Calculated properties

According to r2SCAN, ThPtGe (space group P63/mmc) has a volume per atom of 21.8 Å3/atom.